r2SCAN meta-GGA gives Ni13Ca2Ba2 in R-3m a shear modulus of 13 GPa and a Young's modulus of 35 GPa.

r2SCAN meta-GGA predicts that Ti6PdGe in Pm-3 has a shear modulus of 62 GPa and a Young's modulus of 162 GPa.